Computed values

Compound & Space group & Method & Result \\
\hline
TaWOs$_6$ & #194 & PBE & atomic volume 14.9 A^3/atom \\
ZrCoBi & #216 & r2SCAN+rVV10 & magnetization M 0.00 μB per atom \\